{"compound": "SrLaFeO4", "space_group": "Cmcm", "method": "DFT-PBEsol", "total magnetic moment per atom [Bohr magnetons per atom]": 0.52}